Calculated properties

unpassivated (110) face of rutile-structured SnO2, ordered monolayer of the thiol C11H24S (R-SH → RS* + H*, R = undecyl, H* on a surface anion), 2.33 molecules per nm², 1 per cell by rev-vdW-DF2 (remark: this kind of calculation missed its lab check; sensitive to the slab's thickness) => SAM thickness (uncoated surface's top atom to molecules' top atom, H atoms excluded) 6.7 angstrom
bare θ-TaN(0001), ending in Ta, ordered monolayer of the phosphonic acid C6H7O3P (R-PO(OH)2 → RPO3H* + ½ H2, R = phenyl), 3.84 molecules per nm², 2 per cell by rev-vdW-DF2 (remark: this kind of calculation missed its lab check; not every molecule is bonded to the surface; a ring has leant over, and binds through its carbons; a proton has passed between the heads, so the equation gives their average form) => SAM thickness (uncoated surface's top atom to molecules' top atom, H atoms excluded) 5.6 angstrom
bare tetragonal SrTiO3(001), SrO-ended, ordered monolayer of the thiol C12H26S (R-SH → RS* + H*, R = dodecyl, H* on a surface anion), 3.3 molecules per nm², 1 per cell by rev-vdW-DF2 (remark: this kind of calculation missed its lab check) => SAM thickness (uncoated surface's top atom to molecules' top atom, H atoms excluded) 11.3 angstrom
clean aluminum (111) surface, ordered monolayer of the phosphonic acid C4H11O3P (R-PO(OH)2 → RPO3H* + ½ H2, R = butyl), 3.63 molecules per nm², 1 per cell by rev-vdW-DF2 (remark: this kind of calculation missed its lab check) => SAM thickness (uncoated surface's top atom to molecules' top atom, H atoms excluded) 6.1 angstrom
bare wurtzite ZnO(10-10), ordered monolayer of the thiol C11H22S (R-SH → RS* + H*, R = undec-10-enyl, H* on a surface anion), 2.98 molecules per nm², 1 per cell by rev-vdW-DF2 (remark: this kind of calculation missed its lab check) => SAM thickness (uncoated surface's top atom to molecules' top atom, H atoms excluded) 9.3 angstrom
clean NiAl(110) surface, ordered monolayer of the amine C10H6F17N (R-NH2 → RNH2*, R = 1H,1H,2H,2H-perfluorodecyl), 2.89 molecules per nm², 1 per cell by rev-vdW-DF2 (remark: this kind of calculation missed its lab check) => SAM thickness (uncoated surface's top atom to molecules' top atom, H atoms excluded) 11.8 angstrom
Si(111), with one OH on each top Si atom, ordered monolayer of the aminosilane C16H37NSi (O-H* + R-SiMe2(NMe2) → O-SiMe2R* + HNMe2, R = dodecyl), 3.13 molecules per nm², 2 per cell by rev-vdW-DF2 (remark: this kind of calculation missed its lab check; includes a rearrangement of the surface) => SAM thickness (uncoated surface's top atom to molecules' top atom, H atoms excluded) 11.6 angstrom
clean cobalt (0001) surface, ordered monolayer of the phosphonic acid C7H9O3P (R-PO(OH)2 → RPO3H* + ½ H2, R = benzyl), 3.81 molecules per nm², 2 per cell by rev-vdW-DF2 (remark: this kind of calculation missed its lab check) => SAM thickness (uncoated surface's top atom to molecules' top atom, H atoms excluded) 7.5 angstrom
clean copper (100) surface, ordered monolayer of the alcohol C10H5F17O (R-OH → RO* + ½ H2, R = 1H,1H,2H,2H-perfluorodecyl), 3.16 molecules per nm², 1 per cell by rev-vdW-DF2 (remark: this kind of calculation missed its lab check) => SAM thickness (uncoated surface's top atom to molecules' top atom, H atoms excluded) 12.4 angstrom
clean palladium (111) surface, ordered monolayer of the carboxylic acid C5H10O2 (R-COOH → RCOO* + ½ H2, R = butyl), 5.09 molecules per nm², 1 per cell by rev-vdW-DF2 (remark: this kind of calculation missed its lab check; r2SCAN+rVV10's magnetism here may be an artefact) => SAM thickness (uncoated surface's top atom to molecules' top atom, H atoms excluded) 7.1 angstrom
clean TiN(100) surface, ordered monolayer of the sulfonic acid C18H38O3S (R-SO3H → RSO3* + ½ H2, R = octadecyl), 3.2 molecules per nm², 2 per cell by rev-vdW-DF2 (remark: this kind of calculation missed its lab check) => SAM thickness (uncoated surface's top atom to molecules' top atom, H atoms excluded) 15.9 angstrom
hydroxylated monoclinic ZrO2(-111) with 4.5 bridging OH per nm², ordered monolayer of the aminosilane C22H49NSi (O-H* + R-SiMe2(NMe2) → O-SiMe2R* + HNMe2, R = octadecyl), 2.25 molecules per nm², 1 per cell by rev-vdW-DF2 (remark: this kind of calculation missed its lab check; includes a rearrangement of the surface) => SAM thickness (uncoated surface's top atom to molecules' top atom, H atoms excluded) 11.5 angstrom